Simulation summary

- Cs2Y2MgCdSe6 in No. 38: DFT-PBEsol effective mass of electrons 0.57 m0
- Pb6HgSe7 (lead mercury selenide) in No. 139: SevenNet-0 (machine-learned potential) C44 11.74 GPa, Voigt-Reuss-Hill Poisson ratio ν_VRH 0.290
- CsAlH4 (cesium aluminum hydride) in No. 216: SCAN0 mean atomic volume 20.7 Å³ per atom
- intermetallic MgRhCu2 in No. 119: DFT-HSE06 near-Fermi-level density of states (DOS, window half-width ≈ 0.2 eV) 0.292 states/eV per atom, mean Fermi speed 7.834 10⁵ m/s
- Sr2SnSe3 (strontium tin selenide) in No. 164: vdW-DF3-opt1 E_f -1.59 eV per atom
- cubic antiperovskite Ca3NBi, at 1 GPa: DFT-PBEsol (remark: without LO-TO splitting) highest-frequency Γ mode without LO–TO splitting 309 cm⁻¹
- SrCo3O4 (strontium cobalt oxide) in No. 123: DFT-PBEsol E_f -1.21 eV per atom
- BaCa2S3 (barium calcium sulfide) in No. 71: MS1 calculated smallest valence-to-conduction band gap at the same k-point 2.608 eV
- Sr2N2H in C2/c: BEEF-vdW near-Fermi-level density of states (DOS, window half-width ≈ 0.4 eV) 0.439 states/eV per atom
- LaYCuZn in P4mm: DFT-HSE06 E_f -0.27 eV per atom
- RbAu3Si (rubidium gold silicide) in No. 160, under biaxial strain of +1.5% in the (11-20) plane, other dimensions fixed: DFT-PBEsol (remark: without LO-TO splitting) highest-frequency Γ mode without LO–TO splitting 284 cm⁻¹
- GaAlBAs3 in No. 156, at 5 GPa: DFT-PBEsol (remark: without LO-TO splitting) highest-frequency Γ mode without LO–TO splitting 652 cm⁻¹
- Ni2InSn in P63/mmc: PET-OMat-S (machine-learned potential) min. optical phonon freq. at Γ (imag. as negative) 61.79 cm⁻¹
- In2SnTe5 in P1: DFT-HSE06 calculated density 4.992 g/cc, mean nearest-neighbour (NN) spacing 2.810 angstrom, lattice parameter along the a axis 7.154 angstrom, b lattice parameter 7.410 angstrom, lattice parameter c 7.366 angstrom, average distance from the Te site to its first coordination shell 2.837 angstrom
- CaMg7Se8 (calcium magnesium selenide) in No. 216: DFT-PBEsol mean atomic volume 27.1 Å³ per atom
- CaZnSi in P63/mmc: MACE-MPA-0 (machine-learned potential) mean atomic volume 21.3 Å³ per atom
- Sr3SeTe2 in No. 164: DFT-PBEsol E_f -1.84 eV per atom
- GaSb4As5 in Cm: DFT-PBEsol effective mass of electrons 0.43 m0
- intermetallic IrAuIn2 in No. 47: DFT-PBEsol near-Fermi-level density of states (DOS, window half-width ≈ 0.2 eV) 0.413 states/eV per atom, mean Fermi speed 6.994 10⁵ m/s, Hill shear modulus 17.11 GPa, E_VRH 49.34 GPa, intraband plasma frequency ω_p (isotropic average) 6.118 eV, Drude plasma frequency for light polarized in the basal plane 5.425 eV
- InGaAl3P5 (indium gallium aluminum phosphide) in No. 44: DFT-PBEsol (remark: doubtful) effective mass of electrons 0.34 m0
- 6H-SiC in P63mc: DFT-r2SCAN calculated smallest valence-to-conduction band gap at the same k-point 3.543 eV [measured: SiC (3C, F-43m): smallest direct gap = 6.0 eV (298 K)]
- AuCuGa2O4 (gold copper gallium oxide) in No. 187: MACE-MPA-0 (machine-learned potential) C44 25.53 GPa, Voigt-Reuss-Hill Poisson ratio ν_VRH 0.339, aggregate compressional wave velocity V_P 4.854 km/s, polycrystalline shear wave velocity 2.395 km/s, θ_D^el 348.9 K
- HgBiP in P3m1: DFT-PBEsol C33 50.05 GPa, C44 17.92 GPa, Voigt-Reuss-Hill Poisson ratio ν_VRH 0.309, aggregate compressional wave velocity V_P 2.574 km/s, polycrystalline shear wave velocity 1.352 km/s, θ_D^el 154.4 K
- Sc2AsBi in No. 194, at 1.5 GPa: SevenNet-0 (machine-learned potential) min. optical phonon freq. at Γ (imag. as negative) 49.20 cm⁻¹